We ran r2SCAN+rVV10 shifted to the HSE06 gap on Ta₂W₂O₁₁ (tantalum tungsten oxide) in No. 166 and found that its onset of direct absorption at 1 per μm is 4.47 eV, its theoretical onset above band gap is 0.13 eV, its onset of direct absorption at 10 per μm is 4.95 eV, its direct absorption at 589 nm is 0.00 per μm and its efficiency of an ideal solar cell 0.5 μm thick by direct absorption is 0.0 %.
We ran r2SCAN+U shifted to the HSE06 gap on K₃Co₂PaO₆ (potassium cobalt protactinium oxide) in No. 12 and found that its onset of direct absorption at 1 per μm is 4.40 eV, its theoretical onset above band gap is 0.43 eV, its onset of direct absorption at 10 per μm is 5.01 eV, its direct absorption at 589 nm is 0.00 per μm and its efficiency of an ideal solar cell 0.5 μm thick by direct absorption is 0.0 %.
We ran r2SCAN shifted to the HSE06 gap on BaTa₂O₆ (barium tantalum oxide) in No. 123 and found that its onset of direct absorption at 1 per μm is 4.06 eV, its theoretical onset above band gap is 0.41 eV, its onset of direct absorption at 10 per μm is 4.74 eV, its direct absorption at 589 nm is 0.00 per μm and its efficiency of an ideal solar cell 0.5 μm thick by direct absorption is 0.0 %.
We ran r2SCAN+rVV10 shifted to the HSE06 gap on AtH₃LiN in No. 4 and found that its onset of direct absorption at 1 per μm is 4.29 eV, its theoretical onset above band gap is 0.08 eV, its onset of direct absorption at 10 per μm is 4.99 eV, its direct absorption at 589 nm is 0.00 per μm and its efficiency of an ideal solar cell 0.5 μm thick by direct absorption is 0.0 %.